Computed values

Si3N4 (silicon nitride) (#176), (10-10) cleavage with H occupying interstitial sites on the fracture plane, β-Si3N4 type, H coverage of the cleavage plane 9.06 atoms/nm² (2 per primitive 1×1 cell), neutral supercell, cleavage between atomic layers 1.24 Å apart, Si termination on both faces | HSE06 on r2SCAN geometries (remark: not checked against measurements; may depend on the slab's thickness) | change in the relaxed work of separation per H atom (its segregation energy from the crystal to the new surface, negative if it embrittles): -2.81 eV | relative change in the relaxed work of separation (from the pure crystal's): -84.7 % | relaxed work of separation (both faces together): 0.735 J/m²
gaseous CdCl2⁺, doublet, cation of: cadmium dichloride | ωB97X-D3(BJ) | harmonic wavenumber (mode 1 of 4 in ascending order): 55 cm-1 | harmonic wavenumber (mode 2 of 4 in ascending order): 61 cm-1 | harmonic wavenumber (mode 3 of 4 in ascending order): 213 cm-1 | harmonic wavenumber (mode 4 of 4 in ascending order): 431 cm-1
gaseous WMe3⁻, triplet, anion of: trimethyltungsten | r2SCAN-D4//ωB97X-D3(BJ) | electronic energy of the quintet relative to the triplet: 0.38 eV
cleavage of C2H5* into CH3* and CH2* on δ-Ni2Si(100) terminated by Ni (axis convention b < a < c) | harmonic transition-state theory on rev-vdW-DF2 (remark: this method missed its lab check on barriers) | log10 of the forward rate constant in s⁻¹ (200 °C): 3.1 | log10 of the forward rate constant in s⁻¹ (300 °C): 4.9 | log10 of the forward rate constant in s⁻¹ (400 °C): 6.2 | log10 of the backward rate constant in s⁻¹ (300 °C, per site at unit coverages): 8.0
SiMe3(OMe) adsorbed on bare TiN(100), adsorbed without dissociation, 0.86/nm² | rev-vdW-DF2 (remark: the same calculation in r2SCAN+rVV10 missed its lab check) | adsorption energy (negative if bound): -0.84 eV
TiO2:Mg (rutile, 1 Mg_Ti + 1 V_O in 8 f.u.), (101) epilayer commensurately strained on IrO2, most stable atomic arrangement identified, sp. gr. P1, crystallographic axes of ideal rutile | r2SCAN+rVV10 (remark: not checked against measurements; for one orientation of the dopants; undoped rutile TiO2 comes out much too soft; includes local shifts around the defects) | mean polar displacement of Ti along a: 0.000 Å | mean polar displacement of Ti along b: 0.002 Å | mean polar displacement of Ti along c: 0.089 Å | ionic polarization from formal charges: 14.5 μC/cm²
gaseous BF3(OH2), name: aquatrifluoroboron | ωB97M-V//ωB97X-D3(BJ) (remark: not checked against measurements; spin-contaminated; not a one-electron transition, so may not be a spectrum's first strong band) | anion vertical detachment energy (the anion is in loosely held pieces): 5.98 eV
elementary step CHNH* → CH* + NH* on IrAl(110) with mixed Al/Ir termination | harmonic transition-state theory on r2SCAN+rVV10//rev-vdW-DF2 (remark: the same calculation in rev-vdW-DF2 missed its lab check on barriers) | log10 of the forward rate constant in s⁻¹ (200 °C): -0.7 | log10 of the forward rate constant in s⁻¹ (300 °C): 1.7 | log10 of the forward rate constant in s⁻¹ (400 °C): 3.4 | log10 of the backward rate constant in s⁻¹ (300 °C, per site at unit coverages): 2.7